Simulation summary

Compound & Space group & Case & Functional & Remark & Result & experiment \\
\hline
hexagonal NbWTe4 & P-6m2 & Ta_Nb center, 11.1% Ta & rev-vdW-DF2 & doubtful: the cells may differ in a second way, such as a distortion that only some of them made, so their differences needn't come from the stated change & density of states within about 0.4 eV of the Fermi level 0.437 states/eV per atom & - \\
monoclinic BeCd4Se2Te3 & Cm & (010) surface plane, 4.3 Å film & r²SCAN & - & ionization energy 5.87 eV & - \\
TiNb2CN2 & Imm2 & - & PET-MAD-S 1.6 (machine-learned potential) & - & bulk modulus 274 GPa & - \\
rhombohedral Li3Ga2 & R-3m & (0001) surface plane, 4.6 Å film & GGA-PBEsol & - & surface energy 0.76 J/m2 & - \\
orthorhombic Hg4SeS3 & Pmm2 & - & GGA-PBEsol & - & volume 26.4 Å³/atom & - \\
orthorhombic CsKBrI & Pmm2 & neutral V_K center, under +1% of biaxial strain in the (100) plane (on the ordered crystal's own axes), 32-atom cell & GGA-PBEsol & - & largest spin moment on one atom 0.073 μB & - \\
Cd5S2Se2Te & I-4m2 & - & Stillinger-Weber (force field) & - & lowest optical phonon at the zone centre (negative if imaginary) 53.21 cm⁻¹ & - \\
rhombohedral WMo3 & R-3m & - & GGA-PBE & - & volume 15.9 Å³/atom & - \\
monoclinic ZrSnS2Se2 & P2/m & two-dimensional crystal, 2 layers & rev-vdW-DF2 & - & work function 6.31 eV & - \\
ferroelectric LiTaO3 & R3c & - & r²SCAN & doubtful: it includes the strain energy of another functional's geometry & formation energy -2.93 eV/atom & formation enthalpy = -1419.2 kJ/mol (hexagonal, 298 K) \\
RuO2 & P42/mnm & (001) surface, 6.2 Å film & GGA-PBE & - & surface energy 1.62 J/m2 & - \\
tetragonal NaS2 & I-42d & (110) surface plane, 3.4 Å film & GGA-PBE & - & calculated band gap 2.31 eV & - \\
Sr2NF & - & (11-20)-oriented film, about 8 Å thick ({110} on the underlying cubic axes), with H for the outermost F & HSE & - & calculated smallest direct gap 1.473 eV & - \\
trigonal Mo4S5Se3 & P3m1 & neutral Mo_Se center (site 3 of 3), 36-atom cell, from the pure elements & rev-vdW-DF2 & - & formation energy 4.54 eV & - \\
TaW2Mo & C2/c & - & GGA-PBEsol & - & formation energy -0.08 eV/atom & - \\
tetragonal YOCl & P4/nmm & neutral H interstitial, 24-atom cell & GGA-PBE & doubtful & calculated widest gap near the Fermi level 4.643 eV & - \\